First-principles data

* LuY3O6 in C2, No. 5, Y interstitial: r2SCAN with HSE06 band edges (remark: further charges may be stable) unpaired electron count at charge +3 0.00, unpaired electron count at charge +2 1, unpaired electron count at charge 0 1, unpaired electron count at charge -2 3
* MgBeO2 in Pna21, No. 33, substitutional Li on the Mg site: r2SCAN with HSE06 band edges (remark: further charges may be stable) unpaired electron count at charge 0 1, unpaired electron count at charge -1 0.00
* AgSnO(PO4) in C2/c, No. 15, substitutional Cl on the O site, 4e Wyckoff site, (x, y, z) = (0, 0.08, 0.25): r2SCAN with HSE06 band edges (remark: further charges may be stable) unpaired electron count at charge +1 0.00, unpaired electron count at charge 0 1
* La3Mo4O16F in P-1, No. 2, substitutional Mg on the La site, 2i site at (0.22, 0.72, 0.38): r2SCAN with HSE06 band edges (remark: further charges may be stable) unpaired electron count at charge 0 1, unpaired electron count at charge -1 0.00
* β-K2SO4-type Ba2SiO4, substitutional K on the Ba site, Wyckoff site 4c, atomic coordinates 0.34, 0.25, 0.92: r2SCAN with HSE06 band edges (remark: further charges may be stable) unpaired electron count at charge 0 1, unpaired electron count at charge -1 0.00
* zuktamrurite (FeP2), substitutional C on the P site: r2SCAN with HSE06 band edges (remark: further charges may be stable) unpaired electron count at charge +2 1, unpaired electron count at charge 0 1, unpaired electron count at charge -1 0.00
* NaZnPO4 in P21/c, No. 14, vacant Na site: r2SCAN with HSE06 band edges (remark: further charges may be stable) unpaired electron count at charge 0 1, unpaired electron count at charge -1 0.00
* Ruddlesden–Popper Sr3Ti2O7, substitutional N on the O site, 8g site at (0, 0.5, 0.1): r2SCAN with HSE06 band edges unpaired electron count at charge +3 2, unpaired electron count at charge +2 1, unpaired electron count at charge +1 0.00, unpaired electron count at charge -1 0.00
* ordered In0.5Ga1.5O3 in Cm, No. 8, substitutional N on the O site, position 2a, x/a = 0.31, y/b = 0, z/c = 0.41: r2SCAN with HSE06 band edges (remark: The perfect crystal gains by a distortion that a defect or a carrier set off in another calculation, so it is probably unstable at 0 K, and these numbers are for the undistorted form) unpaired electron count at charge 0 1, unpaired electron count at charge -1 0.00
* Er3CuSnS7 in P63, No. 173, substitutional N on the S site, 2b site (1/3, 2/3, 0.82): r2SCAN with HSE06 band edges (remark: further charges may be stable) unpaired electron count at charge 0 1, unpaired electron count at charge -1 0.00
* γ-Y2Si2O7 in P21/c, No. 14, vacant Y site: r2SCAN with HSE06 band edges unpaired electron count at charge -2 1, unpaired electron count at charge -3 0.00
* RbTi2Br9 in P2/c, No. 13, substitutional O on the Br site, crystallographic site 2f, (x, y, z) = (0.5, 0.46, 0.25): r2SCAN+rVV10 with HSE06 band edges unpaired electron count at charge +1 0.00, unpaired electron count at charge 0 1, unpaired electron count at charge -1 0.00
* BaW2TeO9 in P21, No. 4, Te-on-W antisite defect, position 2a, x/a = 0.28, y/b = 0.52, z/c = 0.26: r2SCAN with HSE06 band edges unpaired electron count at charge +2 0.00, unpaired electron count at charge +1 1, unpaired electron count at charge 0 0.00, unpaired electron count at charge -2 0.00
* BaGa2Ge2O8 in P21/c, No. 14, substitutional Mg on the Ga site, 4e Wyckoff site, (x, y, z) = (0.43, 0.08, 0.73): r2SCAN with HSE06 band edges (remark: further charges may be stable) unpaired electron count at charge 0 1, unpaired electron count at charge -1 0.00
* AlVO4 in C2/m, No. 12, O interstitial: r2SCAN with HSE06 band edges unpaired electron count at charge +2 0.00, unpaired electron count at charge +1 1, unpaired electron count at charge 0 0.00, unpaired electron count at charge -2 0.00
* Ni2Sc2O7 in Fd-3m, No. 227, Ni interstitial: r2SCAN with HSE06 band edges (remark: further charges may be stable) unpaired electron count at charge +4 0.00, unpaired electron count at charge +2 2
* α-PbO2-type GeO2, Ge interstitial: r2SCAN with HSE06 band edges (remark: further charges may be stable) unpaired electron count at charge +4 0.00, unpaired electron count at charge +3 1
* Ag2CdSiS4 in Pmn21, Si vacancy: r2SCAN with HSE06 band edges (remark: further charges may be stable) unpaired electron count at charge +2 0.00, unpaired electron count at charge +1 1, unpaired electron count at charge -1 1, unpaired electron count at charge -2 0.00, unpaired electron count at charge -3 1, unpaired electron count at charge -4 0.00
* Al2(CN2)3 in R-3c, No. 167, N-on-Al antisite defect: r2SCAN with HSE06 band edges unpaired electron count at charge +1 1, unpaired electron count at charge 0 0.00, unpaired electron count at charge -1 1, unpaired electron count at charge -2 0.00
* InGa2N3 in Cmc21, No. 36, substitutional Eu on the In site: r2SCAN with HSE06 band edges unpaired electron count at charge 0 6
* scheelite-type BaWO4 in I41/a, No. 88, substitutional N on the O site: r2SCAN with HSE06 band edges (remark: further charges may be stable) unpaired electron count at charge +3 0.00, unpaired electron count at charge +2 1, unpaired electron count at charge 0 1, unpaired electron count at charge -1 0.00
* Sr7Hf(BO3)6 in R-3, No. 148, substitutional Ni on the Hf site: r2SCAN with HSE06 band edges (remark: further charges may be stable) unpaired electron count at charge 0 0.00, unpaired electron count at charge -1 1, unpaired electron count at charge -2 2, unpaired electron count at charge -3 1, unpaired electron count at charge -4 0.00
* C15H10Cl2O in P-1, No. 2, substitutional F on the O site: r2SCAN+rVV10 with HSE06 band edges unpaired electron count at charge +1 0.00, unpaired electron count at charge 0 1
* Ca6HfO8 in Fm-3m, No. 225, vacant Ca site: r2SCAN with HSE06 band edges unpaired electron count at charge +1 1, unpaired electron count at charge 0 0.00, unpaired electron count at charge -1 1, unpaired electron count at charge -2 0.00
* Mg6SnO8 in Fm-3m, No. 225, substitutional Cl on the O site, 24e Wyckoff site, (x, y, z) = (0.24, 0, 0): r2SCAN with HSE06 band edges (remark: further charges may be stable; The perfect crystal gains by a distortion that a defect or a carrier set off in another calculation, so it is probably unstable at 0 K, and these numbers are for the undistorted form) unpaired electron count at charge +1 0.00, unpaired electron count at charge 0 1
* In2O3 in Pbcn, No. 60, substitutional Zn on the In site: r2SCAN with HSE06 band edges unpaired electron count at charge +2 1, unpaired electron count at charge +1 0.00, unpaired electron count at charge 0 1, unpaired electron count at charge -1 0.00
* MgBeSe2 in I-42d, F on Se's site: r2SCAN with HSE06 band edges unpaired electron count at charge +1 0.00, unpaired electron count at charge 0 1, unpaired electron count at charge -1 0.00
* Cu2HfTe2Se in C2/m, No. 12, substitutional Fe on the Hf site: r2SCAN with HSE06 band edges (remark: further charges may be stable) unpaired electron count at charge -1 5, unpaired electron count at charge -2 4
* C4H2Cl2N4O2 in C2/c, No. 15, vacant Cl site, 8f lattice site located at 0.16, 0.24, 0.36: r2SCAN+rVV10 with HSE06 band edges (remark: further charges may be stable) unpaired electron count at charge +1 0.00, unpaired electron count at charge 0 1
* ordered Hf0.75Ti0.25O2 in I-42m, No. 121, Ti-on-Hf antisite defect, crystallographic site 4d, (x, y, z) = (0, 0.5, 0.25): r2SCAN with HSE06 band edges (remark: further charges may be stable) unpaired electron count at charge +3 1, unpaired electron count at charge +2 0.00, unpaired electron count at charge 0 0.00, unpaired electron count at charge -1 1
* MgZn4S5 in P3m1, Zn vacancy, site 1b at 1/3 2/3 0.7: r2SCAN with HSE06 band edges unpaired electron count at charge -1 1, unpaired electron count at charge -2 0.00
* InAl2As3 in Cc, No. 9, Al interstitial: r2SCAN+rVV10 with HSE06 band edges (remark: further charges may be stable) unpaired electron count at charge +3 0.00, unpaired electron count at charge +2 1, unpaired electron count at charge +1 0.00